Computed values

Within r2SCAN on HSE06 geometries, N at an interstitial site in cubic diamond (C) (charge 0, spin 1/2, about C2v symmetry, nucleus: C with 4 C at 1.50 to 1.55 Å, 2.22 Å from the atom with the most spin, mean of 4 alike) (remark: in a test radical the isotropic part was over 25% off the all-electron value) is found to have a ¹³C isotropic hyperfine parameter a<sub>iso</sub> of 40.2 MHz and a b(¹³C) (where A∥ = a + 2b) of 3.81 MHz. C on Si's site next to a vacancy of Si in 4H-SiC (P63mc) (4H polytype, charge -1, spin 3/2, on the hexagonal site of Si and the quasi-cubic site of Si, about Cs symmetry, nucleus: C with 4 C at 1.57 to 1.69 Å, part of the defect, 1.57 Å from the atom with the most spin) was studied in HSE, where its ¹³C isotropic hyperfine parameter a<sub>iso</sub> equals -9.90 MHz, its b(¹³C) (where A∥ = a + 2b) equals 0.35 MHz, its atomic spin population (Voronoi partitioning) equals -0.012 electrons, its PAW-sphere s spin population of the atom equals -0.005 electrons and its p-projected spin magnetization within the atom's PAW sphere equals -0.020 electrons. C on N's site next to a vacancy of N in Si2N2O (Cmc21) (charge +3, spin 1/2, about C1 symmetry, nucleus: C with 3 Si at 1.75 to 1.85 Å, part of the defect and with the most spin) was studied in PBEsol on HSE06 geometries, where its ¹³C isotropic hyperfine parameter a<sub>iso</sub> equals 57.6 MHz, its b(¹³C) (where A∥ = a + 2b) equals 61.9 MHz and its atomic spin population (Voronoi partitioning) equals 0.726 electrons. The complex formed by a C substitutional on O and H at an interstitial site in β-Ga<sub>2</sub>O<sub>3</sub> (charge 0, spin 1/2, on the O site with 3 Ga at a mean 1.91 Å, about Cs symmetry, nucleus: C with 1 H at 1.08 Å and 3 Ga at 1.91 to 2.09 Å, part of the defect and with the most spin) was studied in DD-PBE0 on HSE06 geometries (remark: this charge is never the stable one), where its ¹³C isotropic hyperfine parameter a<sub>iso</sub> equals 39.4 MHz, its b(¹³C) (where A∥ = a + 2b) equals 61.0 MHz and its atomic spin population (Voronoi partitioning) equals 0.622 electrons. A C substitutional on O in MgO (Fm-3m) (charge +2, spin 1, about C2v symmetry, nucleus: C with 1 O at 1.39 Å and 4 Mg at 2.10 to 2.30 Å, part of the defect and with the most spin) was studied in PBEsol on HSE06 geometries (remark: this charge is never the stable one), where its ¹³C isotropic hyperfine parameter a<sub>iso</sub> equals 39.2 MHz, its b(¹³C) (where A∥ = a + 2b) equals -33.0 MHz and its atomic spin population (Voronoi partitioning) equals 1.243 electrons. C on O's site next to a vacancy of O in HfZrO4 (Pc) (polar orthorhombic phase, Hf and Zr in alternate (001) planes, charge -1, spin 1/2, on the O site with 1 Hf and 2 Zr at a mean 2.11 Å and the O site with 2 Hf and 2 Zr at a mean 2.19 Å, about C1 symmetry, nucleus: C with 2 Zr at 2.08 to 2.18 Å and 2 Hf at 2.12 to 2.15 Å, part of the defect, 4.43 Å from the atom with the most spin) was studied in DD-PBE0 on HSE06 geometries (remark: this charge is never the stable one), where its ¹³C isotropic hyperfine parameter a<sub>iso</sub> equals 7.46 MHz, its b(¹³C) (where A∥ = a + 2b) equals 4.75 MHz and its atomic spin population (Voronoi partitioning) equals 0.061 electrons. Interstitial C in monoclinic ZrO2 (P21/c) (charge +1, spin 1/2, about C1 symmetry, nucleus: C with 2 O at 1.40 Å and 2 Zr at 2.34 to 2.39 Å, part of the defect and with the most spin) was studied in r2SCAN on HSE06 geometries (remark: this charge is never the stable one; in a test radical the isotropic part was over 25% off the all-electron value), where its ¹³C isotropic hyperfine parameter a<sub>iso</sub> equals 174 MHz and its b(¹³C) (where A∥ = a + 2b) equals 64.0 MHz. Within PBEsol on HSE06 geometries, C on Si's site next to a vacancy of Si in diamond cubic Si (Fd-3m) (charge -1, spin 1/2, about Cs symmetry, nucleus: C with 3 Si at 1.86 Å, part of the defect, 4.35 Å from the atom with the most spin) is found to have a ¹³C isotropic hyperfine parameter a<sub>iso</sub> of 5.95 MHz, a b(¹³C) (where A∥ = a + 2b) of 3.19 MHz and an atomic spin population (Voronoi partitioning) of 0.035 electrons.